Calculated properties

With PBEsol, we obtain for Li2MgSiS2Te2 [C2] a density of 3.302 g/cm³, a mean distance to the nearest neighbour of 2.347 Å, a lattice constant a of 12.79 Å, a lattice constant b of 5.821 Å, a lattice constant c of 5.684 Å and a β of the conventional cell of 113.6 °.
With MACE-MPA-0 (machine-learned potential), we obtain for BaNbN2O8 [P-3m1] (remark: without LO-TO splitting) a top optical phonon of 1018 cm⁻¹.